{"compound": "Ba2Au2Al6Si3", "space_group": "I4mm", "method": "vdW-DF2", "density of states within about 0.4 eV of the Fermi level [states/eV per atom]": 0.324}
{"compound": "tetragonal YSc2ZrSb2", "space_group": "I4mm", "method": "DFT (r2SCAN)", "density of states within about 0.4 eV of the Fermi level [states/eV per atom]": 0.937}
{"compound": "tetragonal ZrRh5Si", "space_group": "P4/mmm", "system": "neutral rhodium on the silicon site (Rh(Si)), 28-atom host supercell", "method": "hybrid DFT (HSE06)", "density of states within about 0.4 eV of the Fermi level [states/eV per atom]": 0.656}
{"compound": "LaCuNiGe2", "space_group": "Cmme", "system": "Si substituting for Ge (5-fold site), 1 in 12", "method": "HSE12", "density of states within about 0.4 eV of the Fermi level [states/eV per atom]": 0.288}
{"compound": "Sr2Zn4Ga3Ge", "space_group": "C222", "method": "HISS", "density of states within about 0.4 eV of the Fermi level [states/eV per atom]": 0.292}
{"compound": "tetragonal CaTi2Ir2", "space_group": "I4/mmm", "system": "neutral calcium monovacancy (V(Ca)), 25-atom host supercell", "method": "DFT (r2SCAN)", "density of states within about 0.4 eV of the Fermi level [states/eV per atom]": 0.683}
{"compound": "monoclinic CoPt3Ni4", "space_group": "C2", "method": "DFT-PBEsol", "remark": "doubtful: it relaxed to a cell whose proportions differ from the given one's by over 8%", "density of states within about 0.4 eV of the Fermi level [states/eV per atom]": 1.357, "spin polarisation near the Fermi level [%]": -47.65, "largest spin moment on one atom [μB]": 1.888}
{"compound": "monoclinic As3Se4", "space_group": "C2/m", "method": "rev-vdW-DF2", "density of states within about 0.4 eV of the Fermi level [states/eV per atom]": 0.202}
{"compound": "tetragonal Be12W", "space_group": "I4/mmm", "system": "neutral interstitial hydrogen (H(i)), 52-atom host supercell", "method": "hybrid DFT (HSE06)", "density of states within about 0.4 eV of the Fermi level [states/eV per atom]": 0.132}
{"compound": "monoclinic TaSn2S3Te3", "space_group": "Cm", "method": "MVS", "density of states within about 0.4 eV of the Fermi level [states/eV per atom]": 0.328}
{"compound": "trigonal Ta10Ga6C", "space_group": "P-31m", "method": "DFT (LDA)", "density of states within about 0.4 eV of the Fermi level [states/eV per atom]": 0.466}
{"compound": "Mg4YCu2", "space_group": "R-3m", "method": "DFT (LDA)", "density of states within about 0.4 eV of the Fermi level [states/eV per atom]": 0.351}